formula; symmetry; case; method; result; measured
rhombohedral Lu2NAs; R-3m; -; r2SCAN meta-GGA; "calculated density 10.31 g/cm³; average nearest-neighbor distance ⟨dNN⟩ 2.542 angstrom; a-axis lattice constant 3.635 angstrom; c 18.53 angstrom; average distance d_avg from Lu to the 3 nearest atoms 2.470 angstrom"; -
monoclinic AuCuNiSr; Pc; periodic 2/2 multilayer; r2SCAN meta-GGA; "calculated density 8.074 g/cm³; average nearest-neighbor distance ⟨dNN⟩ 2.556 angstrom; a-axis lattice constant 5.757 angstrom; unit-cell edge length b 8.609 angstrom; c 7.513 angstrom; angle β between the conventional lattice vectors a and c 116.0 degrees"; -
TiCd; P4/nmm; -; r2SCAN meta-GGA; "calculated density 7.093 g/cm³; average nearest-neighbor distance ⟨dNN⟩ 2.863 angstrom; a-axis lattice constant 2.893 angstrom; c 8.969 angstrom; average distance d_avg from Cd to the 14 nearest atoms 3.191 angstrom"; a = 2.904, c = 8.954 Å (B11)
orthorhombic SnAg3; -; -; r2SCAN meta-GGA; "calculated density 9.754 g/cm³; average nearest-neighbor distance ⟨dNN⟩ 2.952 angstrom; a-axis lattice constant 4.819 angstrom; unit-cell edge length b 6.044 angstrom; c 5.171 angstrom; average distance d_avg from Ag to the 12 nearest atoms 2.985 angstrom"; density = 9.93 g/cm³ (Cu3Ti type (oP8)), a = 2.99, c = 4.81 Å (on the paper's own axes)
tetragonal Zn2Mg2SSe3; P-421m; periodic 2/2 multilayer; HSE06 hybrid DFT; "calculated density 3.922 g/cm³; average nearest-neighbor distance ⟨dNN⟩ 2.444 angstrom; a-axis lattice constant 5.738 angstrom; c 11.53 angstrom; average distance d_avg from Zn to the 4 nearest atoms 2.452 angstrom; average distance d_avg from Mg to the 4 nearest atoms 2.528 angstrom"; -
orthorhombic RuSiTe4; Pca21; periodic 2/2 multilayer; r2SCAN meta-GGA; "calculated density 7.121 g/cm³; average nearest-neighbor distance ⟨dNN⟩ 2.712 angstrom; a-axis lattice constant 6.537 angstrom; unit-cell edge length b 13.93 angstrom; c 6.554 angstrom; average distance d_avg from Si to the 6 nearest atoms 2.882 angstrom"; -
MgCdTe2; C2/m; -; r2SCAN meta-GGA; "calculated density 5.957 g/cm³; average nearest-neighbor distance ⟨dNN⟩ 3.000 angstrom; a-axis lattice constant 14.13 angstrom; unit-cell edge length b 4.252 angstrom; c 7.383 angstrom; angle β between the conventional lattice vectors a and c 99.96 degrees"; -
tetragonal Ti2CaSrO6; P4/mmm; periodic 2/2 multilayer; HSE06 hybrid DFT; "calculated density 4.569 g/cm³; average nearest-neighbor distance ⟨dNN⟩ 2.089 angstrom; a-axis lattice constant 3.872 angstrom; c 15.49 angstrom; average distance d_avg from Sr to the 12 nearest atoms 2.753 angstrom; average distance d_avg from Ca to the 12 nearest atoms 2.723 angstrom"; -